DFT results

Calculations on Sr₂HfS₄ [I4/mmm] with AM05 yield a ΔHf of -1.8 eV per atom.